Q: What does rev-vdW-DF2 give for TaPtSe4 [P2/m, no. 10]?
A: The density of states within about 0.2 eV of the Fermi level is 0.547 states/eV per atom.

Task: estimate the GGA-PBEsol result for WCo [Pm-3m] (remark: not the ground state).
Answer: density of states within about 0.2 eV of the Fermi level 1.828 states/eV per atom, mean Fermi velocity 2.820 10⁵ m/s, spin polarisation near the Fermi level -39.23 %, elastic constant C11 125.2 GPa, elastic constant C12 355.6 GPa and elastic constant C44 105.5 GPa

Task: estimate the HSE result for ZrRuFeGe [F-43m, no. 216].
Answer: calculated smallest direct gap 1.442 eV and median energy of the optical transitions 3.959 eV

Task: estimate the DFT-LDA result for C22H24S2 [P-1, no. 2] (at 1.5 GPa).
Answer: calculated smallest direct gap 2.636 eV

Task: estimate the PET-MAD-S 1.6 (machine-learned potential) result for In3RbNa2BiAs [P3m1].
Answer: volume 34.3 Å³ per atom

Q: What does GGA-PBEsol give for CdSnN2 [I-42d]?
A: The volume is 15.4 Å³ per atom.

Task: estimate the MS-PBEl result for ZrNb3Ru [R3m].
Answer: calculated band gap 0.00 eV

Task: estimate the GGA-PBEsol result for Ga2AlB2As5 [Imm2, no. 44].
Answer: hole mass (harmonic mean over directions) 0.194 m_e

Task: estimate the MACE-MPA-0 (machine-learned potential) result for YLuSi2O7 [C2, no. 5].
Answer: formation energy -3.43 eV per atom

Q: What does HSE06+D3 give for C6H4F4Cl2N2 [P-1, no. 2]?
A: The calculated smallest direct gap is 4.707 eV.

Q: What does HSE06@PBE give for ordered Ge0.125Si0.875 [Cm, no. 8]?
A: The calculated smallest direct gap is 1.470 eV.

Task: estimate the PET-OMat-S (machine-learned potential) result for Zr3Ti2Si3 [Cmcm, no. 63] (+1% biaxial strain in the (100) plane).
Answer: volume 18.1 Å³ per atom

Q: What does r²SCAN give for Co2NiRuAl4 [Pmm2, no. 25]?
A: The formation energy is -0.64 eV per atom.

Task: estimate the GGA-PBEsol result for Co2Al3 [I4/mmm, no. 139] (at 1.5 GPa).
Answer: lattice constant a 2.922 Å, lattice constant c 14.05 Å, density 5.505 g/cm³, mean distance to the nearest neighbour 2.427 Å, shortest distance from Al to its first shell of neighbours 2.406 Å and longest distance from Al to its first shell of neighbours 2.946 Å

Task: estimate the MACE-MPA-0 (machine-learned potential) result for ordered AlP0.8As0.2 [R-3m, no. 166].
Answer: bulk modulus 94 GPa

Q: What does PBEsol+DMFT give for Cu4Ni2SiGeO10 [Cm, no. 8] (+2.25% uniaxial strain along [001], other dimensions held)?
A: The calculated band gap is 3.33 eV.

Task: estimate the DFT-LDA result for CdHgSe2 [P4/mmm] (at 1.5 GPa).
Answer: density of states within about 0.4 eV of the Fermi level 0.406 states/eV per atom

Q: What does PBEsol+D3 give for SrB2S4 [Cccm]?
A: The calculated smallest direct gap is 2.272 eV.

Q: What does r²SCAN give for PrPd2In [Fm-3m, no. 225] (remark: doubtful: the run may have ended in a false, metastable or unconverged electronic or spin state)?
A: The volume is 20.4 Å³ per atom.

Task: estimate the GGA-PBEsol result for SrIn2O4 [Ama2, no. 40].
Answer: mean electron effective mass 0.30 electron masses

Task: estimate the GGA-PBEsol result for MgPbSe2 [P4/mmm, no. 123].
Answer: lowest optical phonon at the zone centre (negative if imaginary) 44.68 cm⁻¹

Q: What does PBEsol+SOC give for ScGaBr6 [Fm-3m, no. 225]?
A: The mean electron effective mass is 0.20 electron masses.

Q: What does rigid-ion Morse (force field) give for MgAl2TiO6 [P-3m1, no. 164]?
A: The bulk modulus is 143 GPa.

Q: What does HSE06+BSE give for BaMgSeSO8 [R3, no. 146] (at 2.5 GPa)?
A: The binding energy of the lowest direct exciton is 2.032 eV, the energy of the lowest bright exciton is 5.694 eV and the refractive index at 589 nm with excitons is 1.758.